Computed values

| crystal | case | functional | remark | result |
|---|---|---|---|---|
| CH3CH2I(ads) → C2H5(ads) + I(ads) on Ru(0001) with 1.3 nm⁻² of preadsorbed hexafluoroacetylacetonate | 1.59 nm² cell, hfac: hexafluoroacetylacetonate | rev-vdW-DF2 | further bonds break past the saddle | length of the breaking C-I bond in the transition state 2.69 Å; abs(ν_imag) at the TS, rigid slab 66 cm^-1; net adsorbate charge at the transition state from Bader analysis 0.12 e; zero-point energy contribution to the forward activation barrier -0.10 eV |
| BCl3 on the clean SrO-terminated tetragonal SrTiO3(001) surface | coverage 0.83 per nm², intact | r²SCAN+rVV10 | not checked against measurements; the real surface's reconstruction is left out | adsorption energy (negative if bound) -4.19 eV |
| GaAs (F-43m) with Ca on 3.12% of the Ga sites (6.9×10²⁰ cm⁻³) | periodic array of neutral dopants, at the undoped r2SCAN lattice, no spin-orbit coupling | TASK on r²SCAN geometries | not checked against measurements | retained spectral weight (unfolded band, Fermi surface) 69 %; Ca-derived fraction of the band at the Fermi level EF 3.7 %; replaced-atom character of the undoped band at the Fermi surface 0.8 % |
| amorphous mixed oxide of indium, gallium and zinc in the atomic proportions 2:1:3 | O atom (bonded to 1 Ga and 3 Zn; 3.88 Å from the defect) at two interstitial H from a split H2 (charge 0; as one H on metal and a hydroxyl; the metals nearest to either H are Zn at 1.7 Å, Zn at 1.8 Å, Zn at 2.2 Å, In at 2.6 Å and In at 2.8 Å) | HSE06 on r²SCAN geometries | such values missed their lab check; a learned potential made the glass | ¹⁷O C_Q -1.65 MHz |